DFT results

We ran DFT-PBE on NiCoF$_{4}$ (Cmmm) and found that its magnetic moment is 0.17 μB/atom. When Tl2TiF6 (P-3m1) is calculated with DFT-PBE, the calculated band gap is 3.74 eV. We ran MACE-MPA-0 (machine-learned potential) on zinc blende ZnO and found that its total energy per atom referenced to the wurtzite (B4) structure is 4.23 meV per atom. We ran DFT-PBEsol on MnSrSbF (P4/nmm) (under uniaxial strain of -3% in the [001] direction) and found that its highest spin magnetic moment among all atomic sites is 3.508 Bohr magnetons, its E$_{strain}$ is 2.344 meV per atom and its uniaxial stress (+ tensile, − compressive) is -1.121 GPa. We ran DFT-PBEsol on SiGe (P3m1) and found that its Debye temperature from elastic constants is 444.4 K. We ran rVV10 on SnGeO2 (Pmn21) (remark: without LO-TO splitting) and found that its highest phonon wavenumber at q = 0 (without LO–TO splitting) is 610 1/cm. We ran DFT-PBEsol on Al$_{2}$Cu$_{9}$Ru (P$\bar{3}$m1) and found that its formation enthalpy is -0.01 eV/atom. We ran r2SCAN+D3(BJ) on W$_{3}$NbS$_{8}$ (Cm) (under uniaxial strain of -3% in the [010] direction) and found that its calculated band gap is 0.00 eV.